First-principles data

1. TaNbO5 in Pm, neutral Ta vacancy, 28-atom cell, from the pure elements: PBEsol defect formation energy 17.4 eV
2. ordered W₀.₂₅Mo₀.₇₅S₀.₂₅Te₁.₇₅ in Pm, #6, neutral V(Mo) center (site 2 of 3), 48 atoms per supercell, pure elements as reference: optB88-vdW (remark: doubtful: it includes the strain energy of another functional's geometry) defect formation energy 1.7 eV